Computed values

HSE06-D3(BJ)//r2SCAN+rVV10 predicts that the reaction O-[C3H9Si]* + Hf(NO3)4 → O-Hf(NO3)3* + [C3H9Si]NO3 at a full inhibitor layer of (dimethylamino)trimethylsilane (bound by SiMe3(NMe2) + H* → SiC3H9* + C2H7N; 2.5 per nm²) on amorphous HfO2 with 6.7×10¹⁴ OH/cm² (1.19 nm² cell) (remark: not checked against measurements; one patch of a glass that a learned potential made) has a transition-state energy referenced to the reactants at infinite separation of 1.52 eV, a barrier height measured from the adsorbed state of 2.21 eV, an adsorbed-product state energy with respect to the isolated reactants of 0.07 eV and a reaction energy to the fully separated products, referenced to the separated reactants of -0.68 eV. transition-state theory on HSE06-D3(BJ)//r2SCAN+rVV10 predicts that the reaction [C7H5O2]* + MoO2Cl2 → Cl* + [C7H5O2]MoO2Cl at a full inhibitor layer of benzoic acid (bound by PhCOOH + OH* → C7H5O2* + H2O; 3.4 per nm²) on amorphous SiO2 with 4.1×10¹⁴ OH/cm² (1.45 nm² cell, gas at 10 Pa) (remark: not checked against measurements; a higher saddle may lie on the way; from a constrained structure, not a true saddle; one patch of a glass that a learned potential made; the slab has a lower form; with estimated vibrations) has an Arrhenius parameter Ea for the rate constant from the adsorbed state at 400 °C of 1.64 eV.